DFT results

rev-vdW-DF2 predicts that an antiparallel HfS2 bilayer undergoing an interlayer translation from the AbC AcB to the AbC BaC registry (4 GPa pressure applied perpendicular to the layers, first letter is the lowest site, anion sites in capitals) (remark: not checked against measurements) has a lattice parameter fixed to that of the isolated monolayer of 3.617 angstrom, a change in the electrostatic potential offset (upper vacuum plateau minus lower) of -84.0 mV, a switchable 2D polarization (half the absolute change in out-of-plane dipole moment per unit area) of 0.372 pC/m, a monolayer (1L) 2D stiffness C11 of 83.9 N/m and a monolayer (1L) 2D stiffness C12 of 14.4 N/m.
harmonic transition-state theory on r2SCAN+rVV10//rev-vdW-DF2 predicts that the elementary step AlH(CH3)2I* + TaI4* → Ta(CH3)I4* + AlH(CH3)I* on Al-terminated Al3Ta(110) (remark: the same calculation in rev-vdW-DF2 missed its lab check on barriers; a lower path, on which other bonds change too, may exist; no saddle, as the path falls straight to the products) has a 200 °C forward rate constant per site at unit coverages, log10(k/s⁻¹) of -5.0, a 300 °C forward rate constant per site at unit coverages, log10(k/s⁻¹) of -2.3, a 400 °C forward rate constant per site at unit coverages, log10(k/s⁻¹) of -0.3 and a log10(k_rev/s⁻¹) at 300 °C, per site at unit coverages of 2.0.
RPBE//rev-vdW-DF2 predicts that the reaction Mo((CH3)3CN)* → Mo* + (CH3)3CN* on Si-terminated Mo3Si(110) (remark: this method puts whole depositions too far uphill) has a reaction energy for separately adsorbed reactants and products of 0.43 eV.
r2SCAN on r2SCAN+rVV10 geometries gives the reaction Si-O + H2O → Si-OH + H-O of one molecule with one Si-O bond in Si30C10O55H30 model of organosilicate glass (SiCOH) with a methyl-to-silicon ratio of 1:3 (single typical site: bond length 1.62 Å, Si under attack with 4 O neighbors, departing O with 2 Si neighbors and a bond angle of 132°) (remark: barely checked against measurements; the glass is a bond-switching model; probably about 0.2 eV too low, to judge by coupled cluster on molecules) a transition state energy ETS (referenced to the free gas and pristine glass) of 1.62 eV and an activation barrier ΔE‡ referenced to the molecule's most stable precursor state at the bond of 1.95 eV.
HSE06 hybrid DFT predicts that Zr-substituted wurtzite Al0.75Sc0.25N (cation-site fraction 6.25%) with compensating cation vacancies (cation-site fraction 2.08%) (zero stress, one Al32Sc12Zr3N48 special quasirandom structure (SQS)) (remark: not checked against measurements) has a cell length a of 3.278 angstrom and a cell parameter c of 4.927 angstrom.
r2SCAN+rVV10 predicts that polar orthorhombic (Pca21) Hf0.5Zr0.5O2 with Sc on 3.12% of the cation sites and P on 3.12% of the cation sites (fully relaxed (zero stress), one Hf15Zr15ScPO64 SQS realization, single ferroelectric domain, Voigt axes 1 ∥ long lattice vector and 3 ∥ P counted from fluorite) (remark: not checked against measurements) has a piezoelectric constant e33 of -1.36 C/m2, a piezoelectric constant e31 of -1.72 C/m2, a piezoelectric constant e32 of -1.62 C/m2, a piezoelectric constant e15 of -0.21 C/m2 and a piezoelectric constant e24 of 0.65 C/m2.
DFT (PBEsol) gives the band of the rock of BH2 bonded to two Si (one mode per cell) at the reacting site after the step BH3(g) + H* → BH2* + H2(g) (at a surface Si atom) on H:Si(001)-2×1 (2.4 nm² per periodic cell) (remark: not checked against measurements; the product may have lower forms) an IIR per cell (E ⊥ surface) of 0.0 km/mol.
PBEsol on HSE06 geometries predicts that the model's 23 Al atoms bonded to five O in the amorphous Al2O3 in a stack of Al2O3 on (001)-oriented Si (remark: atoms' shifts narrowly missed their lab check; one small model of the interface; the frozen core made Al's shifts 12% off in test molecules) has an average Al 2p binding-energy shift in the initial-state approximation, referenced to the mean of the aluminum atoms inside the amorphous Al2O3 of 0.09 eV, a minimum initial-state ΔBE(Al 2p) vs. mean line in the a-Al2O3 interior of -0.55 eV and a maximum initial-state Al 2p XPS chemical shift, measured from the mean peak position inside the amorphous Al2O3 of 1.29 eV.
DFT (PBEsol) gives the band of the symmetric N-C stretch of CH3 bonded to N (mixed with the rock of CH3 bonded to N; 2 modes per cell) at the reacting site before the step O-Hf(C5H5)(NMe2)2* → O-HfH(C5H5)(NMe2)* + MeN=CH2 (earlier: HfCp(NMe2)3 binds at O-H and loses NMe2 as HNMe2) on SiO2(101) (α-cristobalite, 4.9 single silanols/nm²) (1.6 nm² per periodic cell) (remark: such values missed their lab check in r2SCAN+rVV10) a harmonic freq. (intensity-weighted avg.) of 938 cm^-1.
r2SCAN meta-GGA gives interstitial O in amorphous In-Zn-O with an In/Zn atomic ratio of 1/1 (at a site where it rests at charge 0 as a peroxide ion, with O bonded to Zn at 1.99 Å, Zn at 2.16 Å, In at 2.21 Å, and O bonded to Zn at 2.12 Å, Zn at 2.19 Å, In at 2.30 Å, Fermi level at the conduction band minimum, against ½O2) (remark: a learned potential made the glass; not checked against measurements, and a related check on crystals missed; one site in one model) a formation energy of the defect in the 0 charge state of 0.72 eV and a formation energy of the defect in the -2 charge state of -0.02 eV.
ωB97M-V//ωB97X-D3(BJ) predicts that dissociative electron ionisation of isolated RuI(CO) (products: RuI, CO⁺, 2 e⁻) (remark: not checked against measurements; a ground state's spin is unsure) has a thermodynamic threshold (T = 0 K) of 15.78 eV.
r2SCAN meta-GGA predicts that the N_i–O_i pair in 4H-SiC (4H polytype, charge +1, Cs symmetry, local vibrational mode: the 5th highest of 5 found about its light atoms, in a phonon gap) has a fractional contribution of the defect's oxygen atom to the kinetic energy of the mode of 0.29, a kinetic energy fraction of the mode localized on a Si neighbor at 1.63 Å from the defect N of 0.23, a kinetic energy fraction of the mode localized on a C neighbor at 1.45 Å from the defect O of 0.05, a kinetic energy fraction of the mode localized on a Si neighbor at 1.68 Å from the defect O of 0.03, a kinetic energy fraction of the mode localized on a C neighbor at 1.44 Å from the defect N of 0.02 and an inclination to the c axis of the motion of the oxygen atom in the defect of 75 °.
DFT (PBEsol) gives tetragonal LaRhSi3 in I4mm (r2SCAN-optimized geometry) an a-axis ρ₀λ figure of merit in the constant-mean-free-path approximation of 16.4 ×10⁻¹⁶ Ω m², a ρλ along the c axis at constant λ of 19.3 ×10⁻¹⁶ Ω m² and a product of bulk resistivity and electron mean free path ρ0λ (constant λ, conductivity averaged over directions) of 17.3 ×10⁻¹⁶ Ω m².
B2GP-PLYP-D3(BJ)//ωB97X-D3(BJ) predicts that the gas-phase dissociative electron attachment e⁻ + InMeF(dmp) → InMe(dmp)⁻ + F (dmp: 3-dimethylaminopropyl) (remark: not checked against measurements) has a thermodynamic threshold (T = 0 K) of 4.62 eV.
r2SCAN + T-matrix and Boltzmann transport predicts that a N_i center in cubic BAs in F-43m (charge state +1, free-carrier scattering neglected, defect concentration 1 × 10²⁰ cm⁻³) (remark: this method missed its lab check on dopants that give free carriers; rough, as an atom is too loosely held to be harmonic) has a 300 K lattice thermal conductivity with phonon MFPs boundary-limited to 20 nm of 18.2 W/(m·K), a 300 K lattice thermal conductivity with phonon MFPs boundary-limited to 100 nm of 45.4 W/(m·K) and a 300 K lattice thermal conductivity with phonon MFPs boundary-limited to 1000 nm of 80.7 W/(m·K).
r2SCAN+rVV10//rev-vdW-DF2 gives Rh(ads) on Rh(211) (O precoverage: 7.5 atoms per nm²) (slab cell with a surface area of 1.07 nm²) (remark: the same calculation in rev-vdW-DF2 missed its lab check on clean surfaces; the slab's lower magnetic state isn't used) a formation energy against Rh(s) of 0.66 eV and a ΔE_ads relative to the clean surface (positive = weaker adsorption) of 0.26 eV.
rev-vdW-DF2 gives B in place of one Ru atom 2.1 Å below the Ru(0001) surface (remark: this method missed its lab check on pure metals) a formation energy of substitutional B at the Ru site relative to BH3(g) − 3/2 H2(g) and Ru(s) of 0.60 eV and a solute segregation energy (zero at the corresponding site 4.2 Å deep, negative where this site is more stable) of -0.37 eV.
B3LYP-D4/C-PCM with no outer waters predicts that the aqueous [Ni(C2H7NO)(H2O)4]²⁺ ion (octahedral, triplet, ligand bound by 1 alcohol OH and 1 amine N, protonated at coordinated alcohol O; ligand, in any protonation state: ethanolamine) has an O-H bond distance (most positive H) of 0.971 angstrom, a ZPVE of 527.0 kJ mol⁻¹ and a coordination number of the Ni center of 6.
optB86b-vdW on r2SCAN geometries gives cobalt diffusion via vacancies in cubic NiAl in Pm-3m (Ni-site substitutional–vacancy pair, vacancy also on the Ni site) a Co magnetic moment at the saddle point of 0.35 Bohr magnetons.
r2SCAN meta-GGA gives Ti-terminated L10 TiAl(110) with a flat, clean surface (1×1 lateral periodicity) (remark: not checked against measurements; a lower electronic state was found but not used) a fraction of electrons reflected into a different band of 0.01.
B2GP-PLYP-D3(BJ)//ωB97X-D3(BJ) gives gaseous SiBr(NMe2)3 (name: bromotris(dimethylamino)silane) (remark: not checked against measurements; the ion is at best metastable; a dipole-bound anion wouldn't show in this basis) an adiabatic electron affinity of -0.73 eV.
DFT-LDA gives a 5-layer stack of WSe2 in AbA CaC AbA BcB CbC stacking (bottom-up stacking notation, uppercase anions) (remark: not checked against measurements) a VB edge position relative to E_vac on the upper side of -5.109 eV and a CBM vs. vacuum (top surface) of -4.157 eV.
ωB97M-V//PBE0-D3(BJ) gives the gas-phase reaction [ScBr3]2 → 2 ScBr3 (remark: not checked against measurements) a dissociation enthalpy ΔH at 298 K of 189.0 kJ mol⁻¹, a reaction Gibbs free energy at 298 K and 1 bar of 136 kJ mol⁻¹, a reaction Gibbs free energy at 500 K and 1 bar of 97 kJ mol⁻¹ and a reaction Gibbs free energy at 700 K and 1 bar of 58 kJ mol⁻¹.
r2SCAN+rVV10 gives the band of the C-H stretch of CH3 bonded to N (the highest in wavenumber of 4 such; one mode per cell) at the reacting site after the step N-H* + Hf(NEtMe)4 → N-Hf(NEtMe)3* + HNEtMe on β-Si3N4(0001) surface terminated with 6.0 NH2 and 6.0 NH per nm² (1.5 nm² per periodic cell) (remark: the product may have lower forms) an average length of the stretching bonds of 1.090 angstrom and a Cartesian IFC between the bonded atoms in the bond direction of 30.2 eV/Å².